Computed values

We ran r2SCAN meta-GGA on chromium-doped zinc blende AlN, 33.3 at.% on the cation sublattice (zero stress, one Al32Cr16N48 special quasirandom structure (SQS)) (remark: not checked against measurements; a structure has almost no gap, so the k-mesh may be too coarse; an electronic state is unsure) and found that its energy referenced to the wurtzite polymorph is 4.3 meV per formula unit.

We ran r2SCAN meta-GGA on GaN in the NaCl (B1) structure containing 25% zinc and 25% silicon on the metal sites (zero stress, one Ga24Zn12Si12N48 special quasirandom structure (SQS)) (remark: the same calculation in r2SCAN+rVV10 missed its lab check) and found that its energy referenced to the wurtzite polymorph is 848.1 meV per formula unit.

We ran DFT-LDA on cubic (zinc blende) Al0.67Sc0.33N with 6.25 cation% substitutional Mg and compensating N vacancies (2.08% of N sites) (zero stress, one Al29Sc16Mg3N47 special quasirandom structure (SQS)) (remark: not checked against measurements) and found that its energy referenced to the wurtzite polymorph is 132.6 meV per formula unit.

We ran r2SCAN+rVV10 on layered hexagonal (held flat) AlN with Mg on 25% of the cation sites and Mo on 8.33% of the cation sites (stress-free, one quasi-random Al32Mg12Mo4N48 cell) (remark: not checked against measurements; a structure wasn't relaxed in its final electronic state; a structure has almost no gap, so the k-mesh may be too coarse; sensitive to the k-mesh or electronic state) and found that its energy referenced to the wurtzite polymorph is 96.2 meV per formula unit.

When AlN in the flat-layer P6_3/mmc-type hexagonal structure (planarity imposed), 25% of cation sites occupied by Nd (zero stress, one Al36Nd12N48 special quasirandom structure (SQS)) is calculated with DFT (PBEsol) (remark: not checked against measurements), the energy referenced to the wurtzite polymorph is 261.3 meV per formula unit.

When calcium and silicon co-doped AlN, hexagonal BN-like polymorph with planarity enforced, 4.17% and 4.17% of cation sites respectively (zero stress, one Al44Ca2Si2N48 special quasirandom structure (SQS)) is calculated with HSE06 on r2SCAN+rVV10 geometries (remark: not checked against measurements), the energy referenced to the wurtzite polymorph is 240.8 meV per formula unit.

We ran DFT (PBEsol) on Al0.75Sc0.25N in the flat-layer P6_3/mmc-type hexagonal structure (planarity imposed), 50% of cation sites occupied by Ga (zero stress, one Ga24Sc12Al12N48 special quasirandom structure (SQS)) (remark: not checked against measurements) and found that its energy referenced to the wurtzite polymorph is 208.1 meV per formula unit.

When sphalerite-type AlN with Ge occupying 12.5% of the cation sublattice and compensating vacancies occupying 4.17% of it (zero stress, one Al40Ge6N48 special quasirandom structure (SQS)) is calculated with r2SCAN+rVV10 (remark: not checked against measurements), the energy referenced to the wurtzite polymorph is 48.9 meV per formula unit.